ordered SrMg<sub>0.75</sub>Zn<sub>0.25</sub> (P4/mmm) | DFT (r2SCAN) | stiffness coefficient c<sub>11</sub> 33.4 GPa | stiffness coefficient c<sub>12</sub> 15.1 GPa | stiffness coefficient c<sub>13</sub> 17.9 GPa | stiffness coefficient c<sub>33</sub> 29.6 GPa | stiffness coefficient c<sub>44</sub> 21.5 GPa | stiffness coefficient c<sub>66</sub> 17.9 GPa
CaFe<sub>5</sub>As<sub>3</sub> (P2<sub>1</sub>/m) | DFT (r2SCAN) | stiffness coefficient c<sub>11</sub> 170 GPa | stiffness coefficient c<sub>12</sub> 89.7 GPa | stiffness coefficient c<sub>13</sub> 61.6 GPa | stiffness coefficient c<sub>22</sub> 162 GPa | stiffness coefficient c<sub>23</sub> 74.2 GPa | stiffness coefficient c<sub>33</sub> 157 GPa
Sr<sub>3</sub>Au<sub>4</sub>P<sub>2</sub> (C2/m) | DFT (r2SCAN) | stiffness coefficient c<sub>11</sub> 100 GPa | stiffness coefficient c<sub>12</sub> 47.8 GPa | stiffness coefficient c<sub>13</sub> 46.0 GPa | stiffness coefficient c<sub>22</sub> 150 GPa | stiffness coefficient c<sub>23</sub> 50.3 GPa | stiffness coefficient c<sub>33</sub> 104 GPa
TiNbGaAl (Pmmm) | DFT (r2SCAN) | stiffness coefficient c<sub>11</sub> 170 GPa | stiffness coefficient c<sub>12</sub> 130 GPa | stiffness coefficient c<sub>13</sub> 121 GPa | stiffness coefficient c<sub>22</sub> 189 GPa | stiffness coefficient c<sub>23</sub> 114 GPa | stiffness coefficient c<sub>33</sub> 191 GPa